vanadium diarsenide (VAs$_2$) (C2/m) by DFT-r2SCAN -> theoretical bandgap 0.00 eV
BaSiTe$_3$ (P$\bar{1}$), free holes by r²SCAN with spin–orbit coupling (remark: The undoped crystal's own electrons and holes change the coefficient by 10 μV/K or more up to 10¹⁸ per cm³ at 900 K, and the second set's often at heavier doping and lower temperature too. Those values hang on the gap, and on giving electrons and holes the same relaxation time. r2SCAN usually makes a gap too narrow. HSE06 gives these bands a gap of 1.43 eV) -> 900 K Seebeck coefficient when doped to 1e+18 carriers per cubic centimeter 581 μV K⁻¹, 900 K Seebeck coefficient when doped to 1e+19 carriers per cubic centimeter 486 μV K⁻¹, 900 K Seebeck coefficient when doped to 1e+20 carriers per cubic centimeter 292 μV K⁻¹, 900 K Seebeck coefficient when doped to 1e+21 carriers per cubic centimeter 110 μV K⁻¹
Ba$_4$BiSbO (I4mm) by r²SCAN+rVV10 and r²SCAN -> elastic constant C$_{11}$ 67.9 GPa, elastic constant C$_{12}$ 22.9 GPa, elastic constant C$_{13}$ 20.7 GPa, elastic constant C$_{33}$ 54.9 GPa, elastic constant C$_{44}$ 17.6 GPa, elastic constant C$_{66}$ 26.7 GPa
Na$_2$NiV$_2$O$_4$F$_6$·2H$_2$O (P2$_1$/c) by r²SCAN+U -> F$_{vib}$ including zero-point energy at 50 K 112 meV atom⁻¹, F$_{vib}$ including zero-point energy at 100 K 110 meV atom⁻¹, F$_{vib}$ including zero-point energy at 200 K 101 meV atom⁻¹, F$_{vib}$ including zero-point energy at 298 K 86 meV atom⁻¹, F$_{vib}$ including zero-point energy at 600 K 4 meV atom⁻¹, F$_{vib}$ including zero-point energy at 1000 K -154 meV atom⁻¹
MgAg$_4$Zn$_4$ (I4/mmm) by DFT-r2SCAN -> free-carrier plasma frequency 8.5 eV, RMS Fermi speed 1.33 ×10⁶ m/s, total density of states at E$_F$ (spin up + spin down) 0.25 per eV per atom, dimensionless electron–phonon coupling (EPC) strength λ 0.38, λ$_{tr}$ 0.37, energy below which phonons contribute 50% of the transport coupling constant λ$_{tr}$ 10 meV
La3Si2O7Cl3 (P21) by DFT-r2SCAN -> elastic constant C$_{11}$ 145 GPa, elastic constant C$_{12}$ 56.3 GPa, elastic constant C$_{13}$ 59.6 GPa, elastic constant C$_{22}$ 133 GPa, elastic constant C$_{23}$ 53.0 GPa, elastic constant C$_{33}$ 155 GPa
MgZn2-type YbMg$_2$ by DFT-r2SCAN -> RMS Fermi speed 0.43 ×10⁶ m/s, total density of states at E$_F$ (spin up + spin down) 0.74 per eV per atom, dimensionless electron–phonon coupling (EPC) strength λ 0.15, λ$_{tr}$ 0.15, energy below which phonons contribute 50% of the transport coupling constant λ$_{tr}$ 16 meV, ħω_ph at 50% of cumulative ρ(77 K) 8.5 meV
sulvanite copper niobium selenide (P$\bar{4}$3m), free holes by HSE06 with spin–orbit coupling -> highest power factor normalised by the relaxation time at 300 K with a Seebeck coefficient of magnitude no less than 100 microvolts per K 11 ×10¹⁰ W/(m K² s)
Cu2GaBS4 (I-4) by DFT-r2SCAN (remark: without LO-TO splitting) -> maximum zone-center phonon frequency (no LO-TO splitting) 599 cm^-1
CH$_5$FO$_4$PSc (P2$_1$2$_1$2$_1$) by r²SCAN and r²SCAN+rVV10 -> ε$_∞$ 2.62, vibrational part of the static dielectric constant 3.79, refr. index 1.62, refractive index anisotropy (Δn) 0.014, sub-bandgap reflectance 0.056, electronic polarizability volume 10.7 Å³ per formula unit
filled skutterudite Fe₄CeP₁₂ (Im3̄) by DFT-r2SCAN (remark: without LO-TO splitting) -> maximum zone-center phonon frequency (no LO-TO splitting) 421 cm^-1
ordered CdTe$_{0.5}$S$_{0.5}$ (R3m) by r²SCAN with spin–orbit coupling (remark: The undoped crystal's own electrons and holes change the coefficient by 10 μV/K or more up to 10¹⁹ per cm³ at 600 K and up to 10¹⁹ at 900 K, and the second set's often at heavier doping and lower temperature too. Those values, of which some even have their sign reversed, hang on the gap, and on giving electrons and holes the same relaxation time. r2SCAN usually makes a gap too narrow. HSE06 gives these bands a gap of 0.59 eV) -> σ/τ at zero doping and T = 300 K 0.013 ×10¹⁸ per Ω m s, σ/τ at zero doping and T = 600 K 0.29 ×10¹⁸ per Ω m s, σ/τ at zero doping and T = 900 K 1.0 ×10¹⁸ per Ω m s
BaPdSi (P2$_1$3), conduction-band electrons by r²SCAN with spin–orbit coupling (remark: The undoped crystal's own electrons and holes change the coefficient by 10 μV/K or more up to 10²¹ per cm³ at 300 K, up to 10²¹ at 600 K and up to 10²¹ at 900 K, and the second set's often at heavier doping and lower temperature too. Those values, of which some even have their sign reversed, hang on the overlap, and on giving electrons and holes the same relaxation time. HSE06 gives these bands no gap) -> 900 K Seebeck coefficient when doped to 1e+18 carriers per cubic centimeter 24 μV K⁻¹, 900 K Seebeck coefficient when doped to 1e+19 carriers per cubic centimeter 24 μV K⁻¹, 900 K Seebeck coefficient when doped to 1e+20 carriers per cubic centimeter 24 μV K⁻¹, 900 K Seebeck coefficient when doped to 1e+21 carriers per cubic centimeter 17 μV K⁻¹
BaNb$_4$O$_6$ (P4/mmm) by DFT-r2SCAN -> phonon cutoff energy 79 meV
C$_6$H$_4$CuN$_5$ (P$\bar{1}$), free holes by r²SCAN with spin–orbit coupling (remark: The holes are so heavy that they may hop rather than move in bands, which the calculation assumes) -> 900 K Seebeck coefficient when doped to 1e+18 carriers per cubic centimeter 801 μV K⁻¹, 900 K Seebeck coefficient when doped to 1e+19 carriers per cubic centimeter 604 μV K⁻¹, 900 K Seebeck coefficient when doped to 1e+20 carriers per cubic centimeter 405 μV K⁻¹, 900 K Seebeck coefficient when doped to 1e+21 carriers per cubic centimeter 204 μV K⁻¹
Bi2GeO5 (Cm) by DFT-r2SCAN -> mean onsite force constant of the bismuth atoms 211 N/m, mean onsite force constant of the germanium atoms 504 N/m, mean onsite force constant of the oxygen atoms 201 N/m